Computed values

rhodium aluminide (Pm-3m), freestanding (110) thin film (t = 0.63 nm), slab of 3 atomic layers, ordered H adlayer (8 atoms/nm²) on the top surface, 300 K, transport along [001], projected onto atomic spheres / r2SCAN / ballistic conductance fraction on the H adatoms 1.0 % / ballistic conductance projected onto layer 1 from the top (Al + Rh), normalized to the total 33.5 % / ballistic conductance projected onto layer 2 from the top (Al + Rh), normalized to the total 21.4 % / ballistic conductance projected onto layer 3 from the top (Al + Rh), normalized to the total 44.0 %
tungsten silicide (I4/mmm), suspended 0.82 nm diameter [110]-oriented nanowire, 18-atom W6Si12 repeat unit, axial transport at 300 K, atomic-sphere projection / r2SCAN (remark: partly reconstructed from the ideal cut) / ballistic conductance fraction at undercoordinated sites 99.0 %
cobalt disilicide (Fm-3m), freestanding (111) thin film (t = 1.84 nm), 18 atomic layers thick, terminated on each side by Si 0.77 Å above the next Co plane before relaxation, ordered top-side O adsorption at 8.2×10¹⁴ atoms/cm², [10-1] transport at 300 K, resolved by projection onto atom-centered spheres / r2SCAN / G_layer/G_total (ballistic, layer 12 from the top, Si) 1.7 % / G_layer/G_total (ballistic, layer 13 from the top, Si) 1.7 % / G_layer/G_total (ballistic, layer 14 from the top, Co) 12.5 % / G_layer/G_total (ballistic, layer 15 from the top, Si) 1.7 % / G_layer/G_total (ballistic, layer 16 from the top, Si) 2.1 % / G_layer/G_total (ballistic, layer 17 from the top, Co) 15.9 %
nickel monoaluminide (Pm-3m), freestanding (111) thin film (t = 1.07 nm), conduction along [10-1] at 300 K, decomposed by atomic-sphere projection, ordered array of 7.1 fluorine adatoms per nm² on the upper face of 13 atomic layers ending in aluminum on both sides / r2SCAN / G_layer/G_total (ballistic, layer 12 from the top, Ni) 10.0 % / G_layer/G_total (ballistic, layer 13 from the top, Al) 1.7 %
cobalt monosilicide (P2_13), freestanding (110) thin film (t = 1.24 nm), 24 layers of atoms, both sides ending in Si and cut 0.58 Å out from the next Co/Si plane, temperature 300 K, conduction along [001], states projected on spheres around the atoms / r2SCAN (remark: magnetic here, unlike the bulk, perhaps spuriously; functionals differ widely on its moments) / G_layer/G_total (ballistic, layer 1 from the top, Si) 1.1 % / ballistic conductance projected onto layer 2 from the top (Co + Si), normalized to the total 8.3 % / G_layer/G_total (ballistic, layer 3 from the top, Co) 5.1 % / G_layer/G_total (ballistic, layer 4 from the top, Co) 4.4 % / ballistic conductance projected onto layer 5 from the top (Co + Si), normalized to the total 5.2 % / G_layer/G_total (ballistic, layer 6 from the top, Si) 0.6 %
titanium mononitride (Fm-3m), freestanding (110) thin film (t = 2.99 nm), 20 atomic layers thick, [1-10] transport at 300 K, states projected onto atom-centered spheres / r2SCAN / ballistic conductance projected onto layer 1 from the top (Ti + N), normalized to the total 7.5 % / ballistic conductance projected onto layer 2 from the top (Ti + N), normalized to the total 4.0 % / ballistic conductance projected onto layer 3 from the top (Ti + N), normalized to the total 3.6 % / ballistic conductance projected onto layer 4 from the top (Ti + N), normalized to the total 5.0 % / ballistic conductance projected onto layer 5 from the top (Ti + N), normalized to the total 4.9 % / ballistic conductance projected onto layer 6 from the top (Ti + N), normalized to the total 4.7 %
molybdenum (Im-3m), freestanding (110) thin film (t = 2.9 nm), slab of 13 atomic layers, ordered H adlayer (7.1 atoms/nm²) on the top surface, 300 K, transport along [1-1-1], projected onto atomic spheres / r2SCAN / relative contribution of atomic layer 12 from the top to the ballistic conductance 6.4 % / relative contribution of atomic layer 13 from the top to the ballistic conductance 12.3 %
moly disilicide (I4/mmm), freestanding (110) thin film (t = 1.81 nm), 8 atomic layers thick, [1-1-1] transport at 300 K, states projected onto atom-centered spheres / r2SCAN / ballistic conductance projected onto layer 7 from the top (Mo + Si), normalized to the total 6.4 % / ballistic conductance projected onto layer 8 from the top (Mo + Si), normalized to the total 33.0 %
tungsten monocarbide (P-6m2), freestanding (0001) thin film (t = 4.97 nm), 35-atomic-layer slab, W termination on both surfaces, 300 K, current ∥ [11-20], atomic-sphere projection / r2SCAN / G_layer/G_total (ballistic, layer 7 from the top, W) 3.7 % / G_layer/G_total (ballistic, layer 8 from the top, C) 0.7 % / G_layer/G_total (ballistic, layer 9 from the top, W) 3.9 % / G_layer/G_total (ballistic, layer 10 from the top, C) 0.8 % / G_layer/G_total (ballistic, layer 11 from the top, W) 4.1 % / G_layer/G_total (ballistic, layer 12 from the top, C) 0.9 %
Os (P63/mmc), free-standing 3.09 nm thick (10-10) film, 26 atomic layers, both faces Os-terminated and cut 0.79 Å above the next layer, 300 K, current along [1-210], by projection on atomic spheres / r2SCAN (remark: magnetic here, unlike the bulk, perhaps spuriously; functionals differ widely on its moments) / relative contribution of atomic layer 7 from the top to the ballistic conductance 3.4 % / relative contribution of atomic layer 8 from the top to the ballistic conductance 3.2 % / relative contribution of atomic layer 9 from the top to the ballistic conductance 3.3 % / relative contribution of atomic layer 10 from the top to the ballistic conductance 3.5 % / relative contribution of atomic layer 11 from the top to the ballistic conductance 3.5 % / relative contribution of atomic layer 12 from the top to the ballistic conductance 3.4 %
metallic rhodium (Fm-3m), freestanding (110) thin film (t = 0.67 nm), 5 atomic layers thick, [1-10] transport at 300 K, states projected onto atom-centered spheres / r2SCAN (remark: magnetic here, unlike the bulk, perhaps spuriously; functionals differ widely on its moments) / relative contribution of atomic layer 1 from the top to the ballistic conductance 19.8 % / relative contribution of atomic layer 2 from the top to the ballistic conductance 21.5 % / relative contribution of atomic layer 3 from the top to the ballistic conductance 17.5 %
rhodium monosilicide (P2_13), freestanding (111) thin film (t = 1.08 nm), 16-atomic-layer film with inequivalent surfaces, Rh termination on top, cleaved 0.81 Å above the next Si plane, at 300 K, current parallel to [10-1], atomic-sphere projection / r2SCAN / G_layer/G_total (ballistic, layer 1 from the top, Rh) 7.6 % / G_layer/G_total (ballistic, layer 2 from the top, Si) 3.4 % / G_layer/G_total (ballistic, layer 3 from the top, Rh) 15.7 % / G_layer/G_total (ballistic, layer 4 from the top, Si) 0.7 % / G_layer/G_total (ballistic, layer 5 from the top, Rh) 7.0 % / G_layer/G_total (ballistic, layer 6 from the top, Si) 2.3 %
nickel disilicide (Fm-3m), freestanding (111) thin film (t = 3.11 nm), 30-atomic-layer slab, Si-terminated on both sides, unrelaxed spacing of 0.78 Å to the subsurface Ni layer, T = 300 K, transport along [10-1], projected onto atomic spheres / r2SCAN / G_layer/G_total (ballistic, layer 1 from the top, Si) 2.9 % / G_layer/G_total (ballistic, layer 2 from the top, Ni) 6.8 % / G_layer/G_total (ballistic, layer 3 from the top, Si) 1.1 % / G_layer/G_total (ballistic, layer 4 from the top, Si) 1.5 % / G_layer/G_total (ballistic, layer 5 from the top, Ni) 5.5 % / G_layer/G_total (ballistic, layer 6 from the top, Si) 1.7 %
Ru (P63/mmc), free-standing 1.17 nm thick (10-10) film, 10 atomic layers, both faces Ru-terminated and cut 0.78 Å above the next layer, with 8.7 O atoms/nm² adsorbed in an ordered layer on the top face, 300 K, current along [1-210], by projection on atomic spheres / r2SCAN (remark: magnetic here, unlike the bulk, perhaps spuriously; functionals differ widely on its moments) / relative contribution of atomic layer 6 from the top to the ballistic conductance 8.4 % / relative contribution of atomic layer 7 from the top to the ballistic conductance 7.7 % / relative contribution of atomic layer 8 from the top to the ballistic conductance 9.6 % / relative contribution of atomic layer 9 from the top to the ballistic conductance 10.1 % / relative contribution of atomic layer 10 from the top to the ballistic conductance 11.4 %
tantalum mononitride (P-6m2), suspended 0.75 nm diameter [2-1-10]-oriented nanowire, 12-atom Ta6N6 repeat unit, axial transport at 300 K, atomic-sphere projection / r2SCAN (remark: magnetic here, unlike the bulk, perhaps spuriously; functionals differ widely on its moments) / ballistic conductance fraction at undercoordinated sites 85.0 %
nickel monosilicide (Pnma), freestanding (010) thin film (t = 3 nm), 18 atomic layers thick, [100] transport at 300 K, states projected onto atom-centered spheres / r2SCAN / ballistic conductance projected onto layer 7 from the top (Ni + Si), normalized to the total 5.4 % / ballistic conductance projected onto layer 8 from the top (Ni + Si), normalized to the total 5.4 % / ballistic conductance projected onto layer 9 from the top (Ni + Si), normalized to the total 5.2 %
cobalt monoaluminide (Pm-3m), freestanding (110) thin film (t = 0.8 nm), 4 atomic layers thick, [001] transport at 300 K, states projected onto atom-centered spheres / PBEsol / ballistic conductance projected onto layer 1 from the top (Al + Co), normalized to the total 31.5 % / ballistic conductance projected onto layer 2 from the top (Al + Co), normalized to the total 18.5 %
elemental silver (Fm-3m), freestanding (111) thin film (t = 4.98 nm), 21 atomic layers thick, [10-1] transport at 300 K, states projected onto atom-centered spheres / r2SCAN / relative contribution of atomic layer 1 from the top to the ballistic conductance 4.7 % / relative contribution of atomic layer 2 from the top to the ballistic conductance 4.7 % / relative contribution of atomic layer 3 from the top to the ballistic conductance 4.7 % / relative contribution of atomic layer 4 from the top to the ballistic conductance 4.8 % / relative contribution of atomic layer 5 from the top to the ballistic conductance 4.8 % / relative contribution of atomic layer 6 from the top to the ballistic conductance 4.8 %
iridium (Fm-3m), suspended 0.84 nm diameter [100]-oriented nanowire, 15 atoms/cell, 300 K, I ∥ wire axis, site-projected within atomic spheres / r2SCAN (remark: the relaxation wasn't fully converged; magnetic here, unlike the bulk, perhaps spuriously; functionals differ widely on its moments; a lower magnetic state may have been missed) / ballistic conductance fraction at undercoordinated sites 84.0 %
copper dialuminide (I4/mcm), freestanding (101) thin film (t = 1.87 nm), 30-atomic-layer slab, Al-terminated on both sides, unrelaxed spacing of 0.34 Å to the subsurface Cu layer, T = 300 K, transport along [1-1-1], projected onto atomic spheres / r2SCAN / G_layer/G_total (ballistic, layer 13 from the top, Al) 2.2 % / G_layer/G_total (ballistic, layer 14 from the top, Cu) 5.8 % / G_layer/G_total (ballistic, layer 15 from the top, Al) 2.4 %
niobium monophosphide (I4_1md), freestanding (112) thin film (t = 1.09 nm), 10 atomic planes, asymmetric terminations, upper face ending in Nb, 300 K, conduction in the [1-10] direction, site-projected within atomic spheres / r2SCAN (remark: magnetic here, unlike the bulk, perhaps spuriously; functionals differ widely on its moments) / G_layer/G_total (ballistic, layer 1 from the top, Nb) 32.3 % / G_layer/G_total (ballistic, layer 2 from the top, P) 2.0 % / G_layer/G_total (ballistic, layer 3 from the top, Nb) 15.4 % / G_layer/G_total (ballistic, layer 4 from the top, P) 0.8 % / G_layer/G_total (ballistic, layer 5 from the top, Nb) 11.0 % / G_layer/G_total (ballistic, layer 6 from the top, P) 0.7 %
Al3Sc (Pm-3m), free-standing 0.71 nm thick (111) film, 3 atomic layers, 300 K, current along [10-1], by projection on atomic spheres / r2SCAN (remark: very sensitive to the Fermi level) / ballistic conductance projected onto layer 1 from the top (Al + Sc), normalized to the total 32.0 % / ballistic conductance projected onto layer 2 from the top (Al + Sc), normalized to the total 36.1 %
AlPt (P2_13), freestanding (111) thin film (t = 0.84 nm), 12-atomic-layer film with inequivalent surfaces, Pt termination on top, cleaved 0.87 Å above the next Al plane, at 300 K, current parallel to [10-1], atomic-sphere projection / r2SCAN / G_layer/G_total (ballistic, layer 7 from the top, Pt) 17.4 % / G_layer/G_total (ballistic, layer 8 from the top, Al) 0.9 % / G_layer/G_total (ballistic, layer 9 from the top, Pt) 7.4 % / G_layer/G_total (ballistic, layer 10 from the top, Al) 3.6 % / G_layer/G_total (ballistic, layer 11 from the top, Pt) 22.2 % / G_layer/G_total (ballistic, layer 12 from the top, Al) 2.3 %
IrAl (Pm-3m), free-standing 0.75 nm thick (100) film, 5 atomic layers, both faces Al-terminated, 300 K, current along [010], by projection on atomic spheres / r2SCAN (remark: magnetic here, unlike the bulk, perhaps spuriously) / G_layer/G_total (ballistic, layer 1 from the top, Al) 12.8 % / G_layer/G_total (ballistic, layer 2 from the top, Ir) 36.3 % / G_layer/G_total (ballistic, layer 3 from the top, Al) 1.8 %